Computed values

Ta2Zn3Al14Si (R-3m, no. 166) / r²SCAN / mean imaginary relative permittivity ε″ due to interband transitions in the 800–2500 nm range: 105.3 / mean absorption cross section per unit volume of a small sphere in water at wavelengths from 700 to 1350 nm: 1.7 μm² per μm³ / mean absorption cross section per unit volume of a small sphere in water at wavelengths from 400 to 700 nm: 7.1 μm² per μm³